First-principles data

At the r²SCAN+rVV10 level, orthorhombic BaY4Ga5 (space group Cmcm) shows a heat of formation of -0.7 eV/atom.
According to PBEsol, orthorhombic La2TeO6 (space group P2_12_12_1) has a heat of formation of -2.6 eV/atom.
According to r²SCANh, cubic IrGa32As7P24 (space group P-43m) has a heat of formation of -0.5 eV/atom.
At the r²SCAN+rVV10 level, hexagonal Cs3In4B4N4 (space group P-6m2) shows a heat of formation of -0.8 eV/atom.
According to r²SCAN+U, triclinic CuTa16Mo7O48 (space group P1) has a heat of formation of -2.7 eV/atom.
According to r2SCAN, CoNi3Si8 (space group Pm-3m) has a heat of formation of -0.4 eV/atom.
According to r2SCAN, Cd3Si2I6F8 (space group P-3) has a heat of formation of -2.1 eV/atom.
According to optB86b-vdW, orthorhombic Mo2TeI2 (space group Cmcm) has a heat of formation of -0.3 eV/atom.
According to r²SCAN+U, triclinic Mo31SiO47N (space group P1) has a heat of formation of -1.9 eV/atom.
At the r2SCAN level, rhombohedral ScTiNb2C3N (space group R3m) shows a heat of formation of -1.1 eV/atom.
According to HSEsol, tetragonal CdGeN2 (space group I-42d) has a heat of formation of -0.1 eV/atom.
At the r2SCAN level, CaTh(PO4)2 (space group Pc) shows a heat of formation of -3.2 eV/atom.
At the r²SCAN+rVV10 level, tetragonal Cd6Te5S (space group P-42_1m) shows a heat of formation of -0.5 eV/atom.
At the r2SCAN level, K2CuSiO4 (space group Pca21) shows a heat of formation of -2.0 eV/atom.
According to r2SCAN, tetragonal ScMnP (space group P4/nmm) has a heat of formation of -1.1 eV/atom.
According to HSE06+D3, orthorhombic Cs6Mg5As4S2 (space group Ibam) has a heat of formation of -1.0 eV/atom.